Simulation summary

| formula | system | functional | remark | result |
|---|---|---|---|---|
| amorphous In-Ga-Zn-O (In:Ga:Zn = 5:1:6) | 11 O atoms (those within 4 Å of the defect) at interstitial H (charge -1; as H on metal; nearest metals In at 1.8 Å, Zn at 2.2 Å, Zn at 2.5 Å, Zn at 3.2 Å and In at 3.3 Å) | DFT (r2SCAN) | not checked against measurements; a learned potential made the glass; usually not the lowest form at this charge; without the cell's charged background, about 0.2 eV higher per unit of positive charge | mean initial-state O 1s binding-energy shift (relative to the same atoms without the defect) -0.14 eV |
| amorphous In-Ga-Zn-O (In:Ga:Zn = 2:1:3) | 13 O atoms (those within 4 Å of the defect) at an O vacancy (charge 0; the missing O was bonded to 1 In, 1 Ga and 2 Zn; nearest metals Zn at 1.7 Å, In at 1.7 Å, Ga at 2.0 Å, Zn at 2.4 Å and Zn at 3.5 Å) | DFT (r2SCAN) | not checked against measurements; a learned potential made the glass; it may ionize in a larger cell; includes a lasting rearrangement of the glass | mean initial-state O 1s binding-energy shift (relative to the same atoms without the defect) -0.08 eV |
| InGaZnO₄ (amorphous) | 10 non-hydroxyl O atoms (those within 4 Å of the defect) at interstitial H (charge -1; as a hydroxyl; nearest metals Zn at 2.3 Å, Zn at 2.5 Å, Ga at 2.6 Å, Zn at 2.6 Å and Ga at 2.7 Å) | DFT (r2SCAN) | not checked against measurements; a learned potential made the glass; metals trap two of the electrons, and in HSE06 such forms are almost never as stable as charge +1; without the cell's charged background, about 0.2 eV higher per unit of positive charge | mean initial-state O 1s binding-energy shift (relative to the same atoms without the defect) -0.17 eV |
| amorphous In-Zn mixed oxide with a molar In-to-Zn ratio of 1:3 | 10 non-hydroxyl O atoms (those within 4 Å of the defect) at interstitial H (charge -1; as a hydroxyl; nearest metals Zn at 2.3 Å, Zn at 2.5 Å, Zn at 2.6 Å, In at 2.7 Å and Zn at 3.0 Å) | DFT (r2SCAN) | not checked against measurements; a learned potential made the glass; it may ionize in a larger cell; metals trap two of the electrons, and in HSE06 such forms are almost never as stable as charge +1; without the cell's charged background, about 0.2 eV higher per unit of positive charge | mean initial-state O 1s binding-energy shift (relative to the same atoms without the defect) -0.12 eV |
| Al₂SiO₅ on (0001)-oriented GaN | model's 23 O atoms bonded to one Al and one Si in the amorphous Al2SiO5 in a stack | PBEsol on HSE06 geometries | atoms' shifts narrowly missed their lab check; one small model of the interface | mean initial-state O 1s binding-energy shift (relative to the mean line inside the amorphous Al2SiO5) -0.60 eV; lowest initial-state O 1s binding-energy shift (relative to the mean line inside the amorphous Al2SiO5) -1.27 eV; highest initial-state O 1s binding-energy shift (relative to the mean line inside the amorphous Al2SiO5) 0.14 eV |
| amorphous In-Ga mixed oxide with a molar In-to-Ga ratio of 1:1 | 13 non-hydroxyl O atoms (those within 4 Å of the defect) at interstitial H (charge +1; as a hydroxyl; nearest metals Ga at 2.4 Å, Ga at 2.5 Å, In at 2.5 Å, In at 2.6 Å and Ga at 3.1 Å) | DFT (r2SCAN) | not checked against measurements; a learned potential made the glass; without the cell's charged background, about 0.2 eV higher per unit of positive charge | mean initial-state O 1s binding-energy shift (relative to the same atoms without the defect) 0.14 eV |
| a-HfO₂/a-InGaZn₄O₇ stack | model's 9 O atoms bonded to two Zn, one Ga and one In in the amorphous InGaZn4O7 in a stack | PBEsol on HSE06 geometries | atoms' shifts narrowly missed their lab check; one small model of the interface | mean initial-state O 1s binding-energy shift (relative to the mean line inside the amorphous InGaZn4O7) 0.17 eV; lowest initial-state O 1s binding-energy shift (relative to the mean line inside the amorphous InGaZn4O7) -0.39 eV; highest initial-state O 1s binding-energy shift (relative to the mean line inside the amorphous InGaZn4O7) 0.60 eV |
| amorphous In-Ga-Zn-O (In:Ga:Zn = 3:1:2) | 96 O atoms, defect-free quenched configuration #6 | DFT (r2SCAN) | not checked against measurements; a learned potential made the glass | mean initial-state O 1s binding-energy shift (of the 5 bonded to 2 In and 1 Ga, relative to the mean of all) -0.26 eV; mean initial-state O 1s binding-energy shift (of the 7 bonded to 2 In, 1 Ga and 1 Zn, relative to the mean of all) 0.13 eV; mean initial-state O 1s binding-energy shift (of the 4 bonded to 2 In and 1 Zn, relative to the mean of all) -0.43 eV; mean initial-state O 1s binding-energy shift (of the 13 bonded to 2 In and 2 Zn, relative to the mean of all) 0.03 eV; mean initial-state O 1s binding-energy shift (of the 5 bonded to 3 In, relative to the mean of all) -0.28 eV; mean initial-state O 1s binding-energy shift (of the 8 bonded to 3 In and 1 Ga, relative to the mean of all) 0.29 eV |
| amorphous In-Ga-Zn-O (In:Ga:Zn = 1:2:1) | 99 O atoms, defect-free quenched configuration #2 | DFT (r2SCAN) | not checked against measurements; a learned potential made the glass | mean initial-state O 1s binding-energy shift (of the 16 bonded to 1 In and 2 Ga, relative to the mean of all) 0.11 eV; mean initial-state O 1s binding-energy shift (of the 3 bonded to 1 In and 3 Ga, relative to the mean of all) -0.12 eV; mean initial-state O 1s binding-energy shift (of the 11 bonded to 1 In, 1 Ga and 1 Zn, relative to the mean of all) -0.32 eV; mean initial-state O 1s binding-energy shift (of the 9 bonded to 1 In, 1 Ga and 2 Zn, relative to the mean of all) -0.06 eV |
| amorphous In-Ga-Zn-O (In:Ga:Zn = 5:1:3) | 10 O atoms (those within 4 Å of the defect) at an O vacancy (charge +2; the missing O was bonded to 4 In; nearest metals In at 2.2 Å, In at 2.4 Å, In at 2.4 Å, In at 2.4 Å and Zn at 3.6 Å) | DFT (r2SCAN) | not checked against measurements; a learned potential made the glass; without the cell's charged background, about 0.2 eV higher per unit of positive charge | mean initial-state O 1s binding-energy shift (relative to the same atoms without the defect) 0.36 eV |
| amorphous In-Ga mixed oxide with a molar In-to-Ga ratio of 1:2 | 12 O atoms (those within 4 Å of the defect) at an O vacancy (charge +2; the missing O was bonded to 1 In and 2 Ga; nearest metals Ga at 1.8 Å, Ga at 2.2 Å, In at 2.7 Å, Ga at 3.5 Å and Ga at 3.5 Å) | DFT (r2SCAN) | not checked against measurements; a learned potential made the glass; includes a lasting rearrangement of the glass; without the cell's charged background, about 0.2 eV higher per unit of positive charge | mean initial-state O 1s binding-energy shift (relative to the same atoms without the defect) -0.03 eV |
| amorphous In-Zn mixed oxide with a molar In-to-Zn ratio of 1:1 | 11 O atoms (those within 4 Å of the defect) at an O vacancy holding one H (charge +1; as H on metal; the missing O was bonded to 2 In and 1 Zn; nearest metals In at 2.0 Å, Zn at 2.1 Å, In at 2.2 Å, In at 3.1 Å and Zn at 3.7 Å) | DFT (r2SCAN) | not checked against measurements; a learned potential made the glass; without the cell's charged background, about 0.2 eV higher per unit of positive charge | mean initial-state O 1s binding-energy shift (relative to the same atoms without the defect) 0.12 eV |
| amorphous In-Ga-Zn oxide (In:Ga:Zn = 2:1:1) | 12 non-hydroxyl O atoms (those within 4 Å of the defect) at interstitial H (charge +1; as a hydroxyl; nearest metals Zn at 2.5 Å, In at 2.6 Å, In at 2.7 Å, In at 2.9 Å and In at 3.2 Å) | DFT (r2SCAN) | not checked against measurements; a learned potential made the glass; without the cell's charged background, about 0.2 eV higher per unit of positive charge | mean initial-state O 1s binding-energy shift (relative to the same atoms without the defect) 0.11 eV |
| amorphous In-Zn mixed oxide with a molar In-to-Zn ratio of 1:2 | 11 O atoms (those within 4 Å of the defect) at an O vacancy (charge 0; the missing O was bonded to 1 In and 3 Zn; nearest metals In at 1.9 Å, Zn at 2.0 Å, Zn at 2.5 Å, Zn at 2.6 Å and Zn at 3.3 Å) | DFT (r2SCAN) | not checked against measurements; a learned potential made the glass; the structure isn't a minimum in HSE06; includes a lasting rearrangement of the glass | mean initial-state O 1s binding-energy shift (relative to the same atoms without the defect) 0.06 eV |
| amorphous In-Ga mixed oxide with a molar In-to-Ga ratio of 1:5 | 12 O atoms (those within 4 Å of the defect) at an O vacancy (charge +2; the missing O was bonded to 3 Ga; nearest metals Ga at 2.0 Å, Ga at 2.1 Å, Ga at 2.5 Å, In at 3.0 Å and Ga at 3.3 Å) | DFT (r2SCAN) | not checked against measurements; a learned potential made the glass; without the cell's charged background, about 0.2 eV higher per unit of positive charge | mean initial-state O 1s binding-energy shift (relative to the same atoms without the defect) 0.22 eV |
| In₂O₃ (amorphous) | 11 O atoms (those within 4 Å of the defect) at an O vacancy (charge +2; the missing O was bonded to 4 In; nearest metals In at 2.5 Å, In at 2.6 Å, In at 2.6 Å, In at 2.8 Å and In at 3.3 Å) | DFT (r2SCAN) | not checked against measurements; a learned potential made the glass; without the cell's charged background, about 0.2 eV higher per unit of positive charge | mean initial-state O 1s binding-energy shift (relative to the same atoms without the defect) 0.14 eV |